Formula; Space group; Case; Theory; Remark; Result
otherwise H-covered Si(001)-2×1; -; band of the antisymmetric deformation of SiH3 bonded to Si (2 modes per cell) at the reacting site after the step Si2H6(g) → Si2H5* + H* (at the two atoms of one dimer (bare Si and bare Si)), 2.4 nm² cell; r²SCAN+rVV10; the product may have lower forms; "harmonic wavenumber (intensity-weighted mean) 936 cm-1; harmonic wavenumber with D in place of H 672 cm-1"
(-111) facet of monoclinic HfO2 hydroxylated to 2.3 terminal and 2.3 bridging OH sites per nm²; -; band of the O-H stretch of OH bonded to Hf (one mode per cell) at the reacting site before the step OH* + CF3COOH → O2CCF3* + H2O, supercell cross-section 1.3 nm²; rev-vdW-DF2; such values missed their lab check in r2SCAN+rVV10; harmonic wavenumber 3684 cm-1
β-Si3N4; P63/m; C on Si's site next to Ge on Si's site, charge -2, C1 symmetry, local vibrational mode: the highest of 2 found about its light atoms, in a phonon gap; RPBE at r²SCAN's lattice; "its lab check passed, but had no case like this; further local modes may be missing; may lie within the host's longitudinal optical band"; harmonic wavenumber 766 cm-1
low quartz (SiO2); -; oxygen–oxygen complex (O_i–O_i), charge -2, C1 symmetry, local vibrational mode: the only one found about its light atoms, shared by the defect's O and O, in a phonon gap; PBEsol at r²SCAN's lattice; "its lab check passed, but had no case like this; further local modes may be missing"; harmonic wavenumber 917 cm-1
amorphous Al2O3 with a surface OH density of 7.2 nm⁻²; -; "band of the bend of OH bonded to two Al (the 6th highest in wavenumber of 6 such; one mode per cell), supercell cross-section 1.1 nm²"; r²SCAN+rVV10; "such values missed their lab check in r2SCAN+rVV10; one small patch, and a learned potential made the glass"; harmonic wavenumber 720 cm-1
β-SiC; -; antisite carbon on the silicon sublattice (C_Si), 3C polytype, charge 0, Td symmetry, local vibrational mode: the highest of 2, mostly of atoms other than the defect's C, in a phonon gap; PBEsol at r²SCAN's lattice; its lab check passed, but had no case like this; harmonic wavenumber 716 cm-1